Calculated properties

formula	symmetry	case	method	remark	result
Al6NAsSb4	C2	neutral Sb vacancy (site 1 of 4), 36-atom cell	HSE06	-	theoretical E_gap (HOMO-LUMO) 0.000 eV
In6GaNAs6	Cm	neutral indium vacancy (site 5 of 6), supercell size: 42 atoms	r2SCAN	-	theoretical E_gap (HOMO-LUMO) 0.000 eV
PbSnSeTe	Pmm2	iodine on the tellurium site (next to 4 Pb and 2 Sn), 1 out of 8	rev-vdW-DF2	-	theoretical E_gap (HOMO-LUMO) 0.000 eV
In2Ga5As5Sb2	Cm	neutral gallium interstitial, supercell size: 42 atoms	r2SCAN	-	theoretical E_gap (HOMO-LUMO) 0.000 eV
Ge4Si3C3	Cm	-	MS-PBEl	-	theoretical E_gap (HOMO-LUMO) 0.000 eV
W2MoTe6	P-6m2	bismuth on the molybdenum site, 1 out of 4	r2SCAN+rVV10	doubtful: the moment doesn't fit the electron count, so bands are partly filled on this k-mesh	theoretical E_gap (HOMO-LUMO) 0.000 eV
AuAsTe	Pca21	neutral tellurium vacancy, supercell size: 24 atoms	HSE06+D3(BJ)	-	theoretical E_gap (HOMO-LUMO) 0.157 eV
CsCuBr3 (cesium copper tribromide)	C2221	neutral copper vacancy, supercell size: 40 atoms	r2SCAN	doubtful	theoretical E_gap (HOMO-LUMO) 0.149 eV
HfCrRuAl	F-43m	neutral hafnium-on-ruthenium antisite, supercell size: 32 atoms	TM	doubtful	theoretical E_gap (HOMO-LUMO) 0.000 eV
orthorhombic silicon disulfide	-	rhodium on the silicon site, Rh doping level: 25%	HSE06	-	theoretical E_gap (HOMO-LUMO) 1.224 eV; net magnetic moment of the simulation cell (spin only) 1 μB; largest atomic spin magnetic moment 0.489 μB
TiClI2	Cmcm	neutral iodine vacancy, supercell size: 32 atoms	optB88-vdW	doubtful: the moment doesn't fit the electron count, so bands are partly filled on this k-mesh	theoretical E_gap (HOMO-LUMO) 0.000 eV
graphite (carbon)	P63/mmc	substitutional cobalt (site 1 of 2), Co doping level: 2.08%	rev-vdW-DF2	doubtful: the moment doesn't fit the electron count, so bands are partly filled on this k-mesh	theoretical E_gap (HOMO-LUMO) 0.000 eV